First-principles data

Formula; Space group; Functional; Result
orthorhombic CaBi5; Cmmm; r2SCAN+rVV10; density of states at the Fermi level 0.44 per eV per atom
monoclinic La3ZnAl3; C2/m; r2SCAN; calculated bandgap energy 0.0 eV